Simulation summary

| Compound | Symmetry | System | Functional | Result |
|---|---|---|---|---|
| hexagonal HfN3TaV | P-6 | - | BEEF-vdW | average DOS within approximately ±0.2 eV of the Fermi level 0.349 states/eV per atom |
| tetragonal Al2Co3Nb | P4/mmm | at 20 GPa | HSEsol | average DOS within approximately ±0.2 eV of the Fermi level 0.285 states/eV per atom |
| Ti5Te | Cmmm | at 8 GPa | LDA (VWN) | average DOS within approximately ±0.2 eV of the Fermi level 1.377 states/eV per atom |
| TiRh4Al3 | I4/mmm | - | rVV10 | average DOS within approximately ±0.2 eV of the Fermi level 0.679 states/eV per atom |
| orthorhombic C2HfNbTa | Imm2 | -2% equibiaxial strain in (001) | hybrid DFT (HSE06) | average DOS within approximately ±0.2 eV of the Fermi level 0.219 states/eV per atom; E_strained − E_unstrained 20.03 meV per atom; average in-plane normal stress (+ tensile, − compressive) -11.94 GPa |
| WPtAu | P4/nmm | - | vdW-DF3-opt1 | average DOS within approximately ±0.2 eV of the Fermi level 0.435 states/eV per atom |
| NaIn3 | I4/mmm | - | hybrid DFT (HSE06) | average DOS within approximately ±0.2 eV of the Fermi level 0.419 states/eV per atom; average vF 10.40 10⁵ m/s |
| trigonal HfMoS3Te | P3m1 | at 4 GPa | DFT (LDA) | average DOS within approximately ±0.2 eV of the Fermi level 0.647 states/eV per atom |